{"formula": "amorphous Zn2SiO4", "case": "reaction Zn-O + H2O → Zn-OH + H-O of one molecule with one Zn-O bond, at one 1.9 Å bond picked as typical, with the attacked Zn bonded to 4 O, and the leaving O to 1 Si and 2 Zn at angles of 113° and 119° to the bond", "xc": "PBE0-D3(BJ) on r2SCAN+rVV10 geometries", "remark": "barely checked against measurements; a learned potential made the glass; other bonds change too; probably about 0.2 eV too low, to judge by coupled cluster on molecules; the search is unsure in glasses with a metal; includes the molecule's move from another atom, where it may react more easily; the attacked bond doesn't fully break; a higher saddle may lie on the way", "activation barrier (from the molecule's lowest state beside the bond) [eV]": 1.31}
{"formula": "amorphous Si2N2O network", "case": "reaction Si-N + HF → Si-F + H-N of one molecule with one Si-N bond, at one 1.63 Å bond picked for a low transition state, with the attacked Si bonded to 3 N and 1 O, and the leaving N to 2 Si at an angle of 126° to the bond, before the molecule comes", "xc": "r2SCAN+rVV10", "remark": "a learned potential made the glass", "Bader charge of the attacked Si [e]": 3.14, "Bader charge of the leaving N [e]": -2.24}